Simulation summary

Task: estimate the r2SCAN+rVV10 result for AlMn2B2 MAB phase (space group #65) (+2% strain along the [100] axis, no transverse cell relaxation).
Answer: magnetization M 0.19 μB per atom

Task: estimate the DFT-LDA result for La2AsTe (space group R-3m).
Answer: mean atomic volume 29.9 Å³/atom

Task: estimate the GGA-PBEsol result for Al2Mo3W3 (space group #25).
Answer: Debye temperature from elastic constants 452.9 K

Task: estimate the HSE result for PtNi3Fe2 (space group #123) (remark: doubtful: it relaxed to a cell whose proportions differ from the given one's by over 8%).
Answer: electronic density of states near the Fermi level (within about 0.2 eV) 0.336 states/eV per atom, spin polarization P close to the Fermi level -36.53 % and largest on-site spin moment 3.450 Bohr magnetons